{"compound": "atomic O adsorbed on bare tetragonal SrTiO3(001), TiO2-ended", "system": "coverage 0.83 per nm²", "method": "rev-vdW-DF2//r²SCAN+rVV10", "remark": "not checked against measurements; the real surface's reconstruction is left out", "adsorption energy E_ads (negative = exothermic) [eV]": -2.90, "adsorption energy referenced to half a gas-phase O2 molecule [eV]": 0.18}
{"compound": "ScNiSn", "space_group": "P-62m", "system": "r2SCAN structure", "method": "HSE06 + Boltzmann transport with a constant mean free path", "remark": "the same calculation in r2SCAN missed its lab check; so anisotropic that a polycrystal's value can lie far from the mean", "Hall carrier density at 295 K from the absolute value of the average Hall coefficient [×10²² cm⁻³]": 1.59}
{"compound": "the gas-phase ion-pair formation e⁻ + HfCl2(NMe2)2 → HfCl2(NMe2)⁺ + NMe2⁻ + e⁻", "method": "B2GP-PLYP-D3(BJ)//ωB97X-D3(BJ)", "remark": "not checked against measurements", "0 K thermochemical threshold energy [eV]": 10.55}
{"compound": "wurtzite AlN with Mg on 16.7% of the cation sites and V on 8.33% of the cation sites", "system": "stress-free, one quasi-random Al36Mg8V4N48 cell", "method": "r²SCAN", "ε⊥(0) relative to c at fixed strain": 9.25, "c-axis static dielectric constant, strain-clamped": 10.98}
{"compound": "cassiterite (tin dioxide)", "system": "Ga_i diffusion, path: the lowest for long-range travel along one line, charge +3", "method": "r²SCAN", "remark": "not checked against measurements", "lowest principal value of the elastic dipole difference, saddle point minus orientation-averaged ground state (positive = expansive) [eV]": 2.5, "intermediate principal value of the saddle-point elastic dipole tensor relative to the orientation-averaged ground state (positive = expansive) [eV]": 2.5, "max. principal value of the migration dipole tensor, transition state minus orientational average of the ground state (> 0 for expansion) [eV]": 4.3}
{"compound": "hexafluorobutadiene adsorbed on bare Ir(111)", "system": "coverage 0.98 per nm², intact", "method": "vdW-DF2", "remark": "the same calculation in r2SCAN+rVV10 missed its lab check", "adsorption energy E_ads (negative = exothermic) [eV]": -1.74}
{"compound": "the reaction Al(Me-amd)(CH3)* → Al(Me-amd)* + CH3* on Al-terminated θ-CuAl2(001) precovered with 8.2 N per nm²", "system": "1.46 nm² cell, Me-amd: N,N'-dimethylacetamidinate", "method": "optB88-vdW//rev-vdW-DF2", "remark": "the same calculation in rev-vdW-DF2 missed its lab check on clean surfaces' barriers; the surface itself rearranges; the saddle has no imaginary mode on a rigid slab; the search may have missed a lower arrangement of the layer; may include a further rebuilding of the surface", "activation energy from the adsorbed reactant [eV]": 1.39, "reverse barrier referenced to the products adsorbed separately [eV]": 0.29}
{"compound": "gas-phase dissociative ionization e⁻ + SiH3(hfac) → SiH3⁺ + hfac + 2 e⁻", "system": "hfac: hexafluoroacetylacetonato", "method": "ωB97M-V//ωB97X-D3(BJ)", "remark": "not checked against measurements", "0 K thermochemical threshold energy [eV]": 12.15}
{"compound": "the gas-phase dissociative ionization e⁻ + Ru(allyl)(cod) → Ru(allyl) + cod⁺ + 2 e⁻", "system": "cod: 1,5-cyclooctadiene", "method": "ωB97M-V//ωB97X-D3(BJ)", "remark": "not checked against measurements", "0 K thermochemical threshold energy [eV]": 11.46}
{"compound": "4H-silicon carbide", "system": "H_i–V_Si center, 4H polytype, charge -3, on the Si site with 4 C at 1.88 to 1.89 Å, atom: C with 3 Si at 1.77 to 1.78 Å, 2.1 Å from the defect", "method": "r²SCAN ΔSCF", "remark": "such values missed their lab check", "C 1s binding energy shift with respect to the corresponding site in the pristine bulk [eV]": -2.97, "C 1s core-level binding energy shift relative to the average over C sites in the perfect crystal [eV]": -3.00, "C 1s initial-state CLS vs. the equivalent site in defect-free bulk [eV]": -2.83, "ΔEB(C 1s) due to final-state effects (vs. the same site in the pristine host) [eV]": -0.14}
{"compound": "reduced-density amorphous InGaZnO4 (ρ = 5.24 g cm⁻³)", "system": "Zn atom (bonded to 4 O; 2.47 Å from the defect) at interstitial H (charge +1; as a hydroxyl; nearest metals Ga at 2.3 Å, Zn at 2.5 Å, In at 2.6 Å, Ga at 2.8 Å and Zn at 3.4 Å)", "method": "LAK on r²SCAN geometries", "remark": "such values missed their lab check; a learned potential made the glass; includes a lasting rearrangement of the glass", "⁶⁷Zn NQCC (C_Q) [MHz]": -13.7}
{"compound": "an isolated pair of neutral Lu and Tl atoms", "system": "lowest electronic state found, the interaction energy over the bare nuclei's repulsion", "method": "scalar-relativistic r²SCAN", "remark": "not checked against measurements", "screening function φ(1 Å)": 0.00385, "screening function φ(1.1 Å)": 0.00269}